First-principles data

formula & symmetry & functional & result \\
\hline
CsMnCrF6 & P312 & r²SCAN+U & site moments (Mn) 4.28 μB; site moments (Cr) 2.43 μB; site moments (F) 0.04 μB \\
Sr2CoTaO6 & C2/m & r²SCAN+U & electron mass (normal to the bc plane) 0.70 m_e; electron mass (along c) 0.71 m_e; electron mass (along b) 0.71 m_e \\
iridium disulfide & Pnma, No. 62 & r²SCAN shifted to the HSE06 gap & calculated onset above band gap 0.22 eV; onset of direct absorption at 10 per μm 2.02 eV; direct absorption at 589 nm 12 per μm; efficiency of an ideal solar cell 0.5 μm thick by direct absorption 26.9 % \\
BaCu$_{2}$ZrS$_{4}$ & I222, No. 23 & r²SCAN & nearest neighbours (Cu–S) 2.18 Å; nearest neighbours (Zr–S) 2.43 Å; nearest neighbours (Ba–S) 3.29 Å \\
NbVGaC & P6$_{3}$mc, No. 186 & r²SCAN & permittivity at 633 nm (ε1) 11; permittivity at 633 nm (ε2) 18 \\
Rb$_{2}$TeS$_{4}$ & C2/m, No. 12 & r²SCAN+rVV10 & distance to the next valence band 0.35 eV \\
Hf$_{4}$ZrN$_{4}$ & I4/m, No. 87 & r²SCAN & width of hyperbolic range 0.00 eV; mean interband ε2 from 800 to 2500 nm 39 \\
NaLi$_{4}$Cu$_{3}$F$_{12}$ & Im-3, No. 204 & r²SCAN & reflectance (450 nm) 7 %; reflectance (550 nm) 10 %; reflectance (633 nm) 8 %; reflectance (650 nm) 8 % \\